{"formula": "AlB2-type MnB2", "case": "+0.75% uniaxial strain along [1-100]", "xc": "HSE06", "D(E) averaged from about 0.4 eV below to about 0.4 eV above EF [states/eV per atom]": 0.087, "frequency of the highest optical mode at Γ in the computed cell [cm-1]": 924.4, "maximum site-projected spin moment [μB]": 3.626, "E_strain [meV per atom]": 0.675, "uniaxial stress σ (positive in tension) [GPa]": 3.561, "experiment": "unstrained MnB2 (P6/mmm): ordered moment = 2.6 μB (for Mn, 77 K)"}
{"formula": "Cu4SnPbSe6", "sg": "#8", "xc": "LDA", "D(E) averaged from about 0.4 eV below to about 0.4 eV above EF [states/eV per atom]": 0.389}
{"formula": "LaAuAl", "sg": "#44", "xc": "HSE06", "D(E) averaged from about 0.4 eV below to about 0.4 eV above EF [states/eV per atom]": 0.461}
{"formula": "rock-salt ScP", "xc": "BLYP", "D(E) averaged from about 0.4 eV below to about 0.4 eV above EF [states/eV per atom]": 0.129}
{"formula": "ZrAlB4", "sg": "#51", "case": "2 + 2 superlattice", "xc": "HISS", "D(E) averaged from about 0.4 eV below to about 0.4 eV above EF [states/eV per atom]": 0.126}
{"formula": "ScTi5W2Zn4", "sg": "I4/mmm", "xc": "PBEsol", "D(E) averaged from about 0.4 eV below to about 0.4 eV above EF [states/eV per atom]": 0.916, "degree of spin polarisation around EF [%]": -0.98, "GH [GPa]": 57.67, "polycrystalline Young's modulus (Hill) [GPa]": 150.7, "frequency of the highest optical mode at Γ in the computed cell [cm-1]": 277.0, "maximum site-projected spin moment [μB]": 0.312}
{"formula": "Ba2ZnCdSn2", "sg": "#12", "xc": "r2SCAN+SOC", "D(E) averaged from about 0.4 eV below to about 0.4 eV above EF [states/eV per atom]": 0.277}
{"formula": "La2Co5NiCu4", "sg": "Cmmm", "xc": "PBEsol", "D(E) averaged from about 0.4 eV below to about 0.4 eV above EF [states/eV per atom]": 0.976, "degree of spin polarisation around EF [%]": -52.78, "maximum site-projected spin moment [μB]": 1.340, "mixing energy relative to LaNi3Cu2 and LaCo3Cu2 in the P6/mmm structure [meV per atom]": 12.50}
{"formula": "Nb3IrNi2", "sg": "#123", "xc": "optB88-vdW", "D(E) averaged from about 0.4 eV below to about 0.4 eV above EF [states/eV per atom]": 0.947}
{"formula": "MoAs", "sg": "#187", "xc": "PBEsol", "D(E) averaged from about 0.4 eV below to about 0.4 eV above EF [states/eV per atom]": 0.462, "frequency of the highest optical mode at Γ in the computed cell [cm-1]": 302.2}
{"formula": "Hf3N", "sg": "#182", "xc": "LDA", "D(E) averaged from about 0.4 eV below to about 0.4 eV above EF [states/eV per atom]": 0.567}
{"formula": "Nb4Rh4Sn3Sb", "sg": "#215", "case": "+0.5% biaxial strain in the (111) plane", "xc": "r2SCAN", "D(E) averaged from about 0.4 eV below to about 0.4 eV above EF [states/eV per atom]": 0.887, "E_strain [meV per atom]": 0.801, "mean in-plane stress (negative in compression) [GPa]": 1.285}
{"formula": "Ni2AlGe", "sg": "P4/mmm", "xc": "r2SCAN-L", "D(E) averaged from about 0.4 eV below to about 0.4 eV above EF [states/eV per atom]": 0.372}
{"formula": "ZrTa3Si2Ge2Te4", "sg": "Fmm2", "xc": "rVV10", "D(E) averaged from about 0.4 eV below to about 0.4 eV above EF [states/eV per atom]": 0.420, "GH [GPa]": 29.81, "polycrystalline Young's modulus (Hill) [GPa]": 75.32, "frequency of the highest optical mode at Γ in the computed cell [cm-1]": 348.8, "mixing energy relative to ZrTa3Si4Te4 and ZrTa3Ge4Te4 in the I4mm structure [meV per atom]": 8.389, "ν_VRH": 0.263}
{"formula": "Pd3Ag2Sn", "sg": "#10", "xc": "PBEsol", "D(E) averaged from about 0.4 eV below to about 0.4 eV above EF [states/eV per atom]": 0.300}
{"formula": "PdAg", "sg": "Fddd", "xc": "HSE06", "D(E) averaged from about 0.4 eV below to about 0.4 eV above EF [states/eV per atom]": 0.232}
{"formula": "VW", "sg": "#221", "case": "1 + 1 superlattice", "xc": "r2SCAN", "D(E) averaged from about 0.4 eV below to about 0.4 eV above EF [states/eV per atom]": 0.871, "isotropically averaged Drude plasma energy [eV]": 7.821, "direction-averaged ρλ [10⁻¹⁶ Ω m²]": 5.601}
{"formula": "OsAlO4", "sg": "P21/c", "xc": "PBEsol", "D(E) averaged from about 0.4 eV below to about 0.4 eV above EF [states/eV per atom]": 0.523, "degree of spin polarisation around EF [%]": -17.69, "GH [GPa]": 115.6, "polycrystalline Young's modulus (Hill) [GPa]": 300.0, "maximum site-projected spin moment [μB]": 0.331, "ν_VRH": 0.297}
{"formula": "Ca3Mg2Al", "sg": "#123", "xc": "LDA (VWN)", "D(E) averaged from about 0.4 eV below to about 0.4 eV above EF [states/eV per atom]": 0.721}
{"formula": "In4NP2As", "sg": "#25", "xc": "PBEsol", "D(E) averaged from about 0.4 eV below to about 0.4 eV above EF [states/eV per atom]": 0.048, "GH [GPa]": 32.05, "polycrystalline Young's modulus (Hill) [GPa]": 83.83, "ν_VRH": 0.308, "empirical Vickers hardness estimate [GPa]": 4.840, "polycrystalline longitudinal elastic wave velocity vl [km/s]": 4.586}
{"formula": "TiMoGeC3", "sg": "#156", "case": "-0.8% biaxial strain in the (0001) plane", "xc": "OFR2", "D(E) averaged from about 0.4 eV below to about 0.4 eV above EF [states/eV per atom]": 0.185}
{"formula": "TaNbAu8", "sg": "#65", "xc": "LDA", "D(E) averaged from about 0.4 eV below to about 0.4 eV above EF [states/eV per atom]": 0.473}
{"formula": "Ni3O4", "sg": "#65", "xc": "optB86b-vdW+SOC", "remark": "not the ground state; doubtful", "D(E) averaged from about 0.4 eV below to about 0.4 eV above EF [states/eV per atom]": 0.820}
{"formula": "Ga3N2As", "sg": "#156", "xc": "HSE06", "D(E) averaged from about 0.4 eV below to about 0.4 eV above EF [states/eV per atom]": 0.057}